DFT results

## YAgIn2 intermetallic (P4/mmm)
DFT-r2SCAN results
permittivity at 633 nm (ε1): -5.0
permittivity at 633 nm (ε2): 23